First-principles data

At the rev-vdW-DF2 level, outward diffusion of H at the Cu(110) surface (1.8 H atoms/nm², from its most stable site up to 2.15 Å deep to that on the surface) shows an overall barrier (without zero-point energy) of 0.36 eV, a zero-point correction to the barrier of 0.04 eV and a rate prefactor (300 °C) of 7.1e+12 s⁻¹.

At the r²SCAN+rVV10 on rescaled rev-vdW-DF2 geometries level, outward hopping of atomic hydrogen at the Si-terminated C54-type TiSi2(111) surface (axes a < b < c, 1.5 H atoms/nm², from its most stable site up to 2.15 Å deep to that on the surface) (remark: not checked against measurements; the clean surface is partly reconstructed) shows an overall barrier (without zero-point energy) of 0.02 eV.

According to RPBE//r²SCAN+rVV10, the etch step (*Si)GeH3 + H(g) → *Si• + GeH4(g) (H• breaking the last Ge-Si back bond, from the Ge side; once the site has reacted with 2 H2) on H-terminated Si0.5Ge0.5(100)-(2×1) surface with one H per dimer atom (initial Ge site coordination: 3 H at 1.53/1.53/1.54 Å + 1 Si at 2.39 Å, A_cell = 1.22 nm²) (remark: r2SCAN+rVV10 missed its lab check on barriers; no saddle was found; one random arrangement of the alloy; semilocal DFT tends to lower or remove radicals' barriers) has an overall barrier (largest rise from any state to a later one, desorption included) of 0.00 eV.

According to r²SCAN+rVV10, the reaction Si-H* + Hf(NEtMe)4 → Si-Hf(NEtMe)3* + HNEtMe (ligand exchange on a hydrogen-ended surface) on Si(111) terminated by one H atom per outermost Si atom (slab model with a 1.15 nm² lateral cell) (remark: not checked against measurements) has an overall barrier (largest rise from any state to a later one, desorption included) of 0.76 eV.

According to rev-vdW-DF2, O diffusion into the Ir(111) surface (O coverage 5.2 nm⁻² (3 per cell), least strongly bound atom, lowest-energy adsorption site → lowest-energy subsurface site (depth ≤ 2.15 Å), others stay on the surface) (remark: not checked against measurements) has an overall barrier (without zero-point energy) of 3.15 eV.

At the r²SCAN+rVV10 level, the etch step *Mo + *F → MoF(g) (the Mo is an adatom, and takes F from the terrace) on Mo(110) whose terrace holds 0.9 F atoms per nm² (periodic surface cell, 1.12 nm² in area) (remark: not checked against measurements; a higher saddle may lie on the way; the open-shell product is less sure) shows an overall barrier (largest rise from any state to a later one, desorption included) of 5.04 eV.

At the RPBE on rescaled rev-vdW-DF2 geometries level, inward diffusion of O at the Rh(111) surface (the most weakly bound atom of an adsorbed layer of 5.3 O atoms/nm² (3 per cell), with the others left on the surface, from its most stable site on the surface to that up to 2.15 Å deep) (remark: not checked against measurements) shows an overall barrier (without zero-point energy) of 2.21 eV.

According to RPBE//r²SCAN+rVV10, the etch step (*O)2Si(OH)2 + H2O(g) + NH3(g) → (*O)Si(OH)3 + *OH + NH3(g) (H2O breaking the Si-O back bond, with NH3 as the proton's relay) on hydroxylated (0001) surface of α-quartz SiO2 with 9.7 geminal Si-OH groups per nm² (simulation box with 1.44 nm² in-plane area) (remark: r2SCAN+rVV10 missed its lab check on barriers; a better way to the gas may need less) has an overall barrier (largest rise from any state to a later one, desorption included) of 1.98 eV.

According to r²SCAN+rVV10 on rescaled rev-vdW-DF2 geometries, C diffusion into the Pd(100) surface (1.6 C nm⁻², initial state: lowest-energy site ≤ 2.15 Å deep, final state: lowest-energy site 2.15–4.3 Å deep) has an overall barrier (without zero-point energy) of 1.32 eV.

At the ωB97M-V//r²SCAN+rVV10 level, the etch step *Hf + *OH + HF(g) + H2O(g) → *Hf-F + H2O(g) + H2O(g) (HF turning OH into H2O, with H2O as the proton's relay) on OH-covered amorphous HfO2 (6.7 nm⁻²) (periodic surface cell, 1.19 nm² in area) (remark: not checked against measurements; a better way to the gas may need less; one patch of a glass that a learned potential made; the barrier may be largely the molecule's release from another site) shows an overall barrier (largest rise from any state to a later one, desorption included) of 1.14 eV.

At the RPBE//r²SCAN+rVV10 level, the reaction B2H6(g) → BH3* + BH3(g) (dissociative adsorption; one BH3 stays on the Si atom) at the two atoms of one dimer (bare Si and bare As) on Si(001)-(2×1) with all other surface sites capped by H (slab model with a 2.36 nm² lateral cell) (remark: r2SCAN+rVV10 missed its lab check on barriers; the products lie above the transition state; the saddle may be that of another motion) shows an overall barrier (largest rise from any state to a later one, desorption included) of 1.27 eV.

According to RPBE//r²SCAN+rVV10, the etch step *TiF2 + *O + HF(g) + HF(g) → *TiF2-F + *O-H + HF(g) (HF splitting its H-F bond over TiF2 and O, with a second HF as the proton's relay) on (110)-oriented rutile TiO2 whose fluorinated surface holds 5.2 terminal and 5.2 bridging F ligands per square nanometre (initial-state bond distances from one Ti at the site: 1.86, 1.90, 1.90 and 2.02 Å to O, 1.97 and 1.97 Å to F, surface cell of 1.15 nm²) (remark: not checked against measurements; a better way to the gas may need less; sensitive to the slab's thickness; the surface is metastable, as it has a lower form) has an overall barrier (largest rise from any state to a later one, desorption included) of 1.73 eV.